DFT results

| Formula | Symmetry | Case | Functional | Total energy per atom referenced to zero strain [meV per atom] | Shear stress σ_s [GPa] |
|---|---|---|---|---|---|
| ordered In0.6Al0.4P0.6Sb0.4 | R3m | +2.25% shear strain between [11-20] and [0001] | r2SCAN+D3(BJ) | 1.145 | 0.612 |